ScVMn₄ (R3m) | r2SCAN | orbital-resolved DOS at E_F for Sc 3d (eV⁻¹ per Sc atom): 0.62 | orbital-resolved DOS at E_F for V 3d (eV⁻¹ per V atom): 0.55 | orbital-resolved DOS at E_F for Mn 3d (eV⁻¹ per Mn atom): 0.54
Zn₃Al₇ (C2/m) | r2SCAN | orbital-resolved DOS at E_F for Zn 3d (eV⁻¹ per Zn atom): 0.017 | orbital-resolved DOS at E_F for Al 3p (eV⁻¹ per Al atom): 0.27